DFT results

| crystal | case | functional | remark | defect charge transition energy (+1/0) above the valence band edge of orthorhombic Hf0.5Zr0.5O2 [eV] | (+1/0) transition level below the conduction band minimum of orthorhombic Hf0.5Zr0.5O2 [eV] | thermodynamic charge-state transition energy (+1/0) measured from the valence band top of amorphous Al2O3 [eV] | EC − Et (+1/0, a-Al2O3) [eV] |
|---|---|---|---|---|---|---|---|
| O-vacancy defect near the Hf0.5Zr0.5O2(100) (orthorhombic)/Al2O3 (amorphous) interface | interface 1, depth 3.4 Å into a-Al2O3, 3 aluminum neighbors | HSE06 | one site in one model; a metastable level; this method missed its lab check | 3.92 | 1.64 | 3.47 | 1.97 |